compound  system  theory  remark  result
thermal ALD of WSi₂ on Si-terminated tetragonal WSi₂(112) using WBr₅ and then Si₃H₈  doses: 10 Pa for 2 s then 100 Pa for 10 s, with 5 s purges  a mean-field microkinetic model on rev-vdW-DF2 (worse than guessing on published processes)  this model missed its lab check; growth from the precursor alone may be false; some by-products' volatility is assumed; whether it grows is reversed if a metal atom can join or leave the film with one halogen; saturation is unsure, as dense layers rebuild the surface; no growth of WSi2; that may be false, as this functional puts deposition too far uphill  net growth per cycle (GPC) of Si at 100 °C 0.00 atoms/nm²; net growth per cycle (GPC) of W at 100 °C 0.00 atoms/nm²; net growth per cycle (GPC) of Si at 200 °C 0.23 atoms/nm²; net growth per cycle (GPC) of W at 200 °C 0.12 atoms/nm²
low-density non-crystalline InGaZnO₄ (mass density 4.75 g/cm³)  O atom (neighbours Ga at 1.89 Å (which has 4 O), In at 2.10 Å (5 O), In at 2.11 Å (4 O); 3.02 Å from the defect) at an O vacancy (charge +1; the missing O was bonded to 1 In and 2 Ga; nearest metals In at 1.8 Å, Ga at 1.8 Å, Ga at 2.8 Å, Ga at 3.2 Å and Zn at 3.6 Å)  HSE06 on r2SCAN geometries  a learned potential made the glass; this form is never the stable one in HSE06  s-like net spin within the atom's PAW radius 0.010 electrons; p-orbital spin population in the atom's PAW sphere 0.053 electrons
tetragonal (P42/nmc) HfO2 with N on 3.12% of the anion sites and F on 3.12% of the anion sites  no applied stress or strain, modeled with a Hf₃₂O₆₀N₂F₂ cell  PBEsol  not checked against measurements; the tetragonal cell is distorted, and is tetragonal only on average  tr(ε∞)/3 5.15
beta-Si₃N₄  boron dopant on a nitrogen site, Wyckoff position 2c, 3-fold coordinated by Si, mean distance 1.73 Å, elemental reservoirs  HSE06  not checked against measurements  formation energy at the VBM for charge state -2 12.90 eV
Si-Si bond cleavage in Si(SiH₃)₃-SiH₃ (a cluster model of silicon) by HF in aqueous solution  3 additional explicit water molecules, 1 M etchant, associative mechanism  ωB97M-V/SMD//B3LYP-D4  this method missed its lab check; the change with temperature is unreliable  maximum Gibbs energy rise from the reactants or any minimum to a later transition state at 80 °C 151.7 kJ mol⁻¹; log10 of the reaction rate per bond in 1/s from the Eyring equation at 80 °C with 1 M etchant -9.6
(111)-oriented SrTiO₃/BaZrO₃ perovskite superlattice  3/1 cation-layer stacking, stress-free  r2SCAN+rVV10  not checked against measurements  formation energy relative to 0.75 perovskite SrTiO₃ + 0.25 perovskite BaZrO₃ 125.3 meV per formula unit
the reaction AlHCl* → AlCl* + H* on Al/Ir-terminated IrAl(110)  -  harmonic transition-state theory on RPBE//rev-vdW-DF2  -  log10(k_rev/s⁻¹) at 300 °C, per site at unit coverages 11.0
amorphous HfO2 with 6.7 OH per nm²  reaction O-H* + Hf(OtBu)4 → O-Hf(OtBu)3* + tBuOH (Hf(OtBu)4 = tetrakis(tert-butoxo)hafnium) at a full inhibitor layer of aniline (bound by aniline + OH* → C6H6N* + H2O; 4.2 per nm²), 1.19 nm² cell, gas at 10 Pa  transition-state theory on r2SCAN+rVV10  not checked against measurements; a surface atom is drawn up, over an unknown barrier; an unconfirmed saddle; one patch of a glass that a learned potential made; with estimated vibrations  log10 kr (reverse reaction, kr in s⁻¹) at 250 °C 10.4; lg of the reactive collision probability at the surface at 250 °C -25.6
amorphous InZnO_x (In/Zn = 1/3)  In atom (bonded to 6 O at 2.08 to 2.33 Å), pristine structure from quench run 3  r2SCAN with semicore states  such values missed their lab check, which had only other elements; a learned potential made the glass  ¹¹⁵In quadrupolar coupling constant C_Q 203 MHz
W (110), bare  reaction Hf(OtBu)4 → C16H35HfO4* + H* (by C-H scission; Hf(OtBu)4 = tetrakis(tert-butoxo)hafnium) at a full inhibitor layer of bis(dimethylamino)dimethylsilane (bound by SiMe2(NMe2)2 → SiC4H12N* + C2H6N*; 1.3 per nm²), supercell area of 1.48 nm²  optB88-vdW//r2SCAN+rVV10  not checked against measurements; the inhibitors move aside, over an unknown barrier  TS energy relative to separated reactants 0.58 eV; barrier height measured from the adsorbed state 1.75 eV; change in transition-state energy on inhibition, inhibited minus uninhibited, most favourable site on each surface 2.94 eV; ΔE_rxn (separated reactants → adsorbed products) -0.18 eV
silanol-terminated SiO₂ (α-cristobalite, (101) face) with 4.9 single ≡Si–OH sites per nm²  Hf atom (in C11H13Hf; bonded to 11 C, and to O of the surface) of the adsorbed product of the step O-H* + HfCp2Me2 → O-Hf(C5H5)2Me* + CH4, adsorbed at an areal density of 0.61/nm²  r2SCAN on r2SCAN+rVV10 geometries  the product may have lower forms  ground-state partial charge on Hf from Bader analysis 2.23 e; Bader charge of Hf with the core hole (hole charge included) 2.14 e; Bader electrons gained by the adsorbate upon core-hole creation (overestimates the charge transfer) 0.18
a-Al₂O₃-coated a-InGaZnO₄  Al atom (bonded to 4 O at 1.77 to 1.96 Å and 1 F at 1.78 Å; bonded to the added F; 3.3 Å into the amorphous Al2O3 from the interface) at an O vacancy with added 2 F (charge 0; 5.6 Å into the amorphous Al2O3 from the interface) in a stack  r2SCAN ΔSCF on HSE06 geometries  atoms' shifts narrowly missed their lab check; one small model of the interface; the frozen core made Al's shifts 12% off in test molecules  Al 2p CLS vs. mean BE inside defect-free a-Al₂O₃ 0.63 eV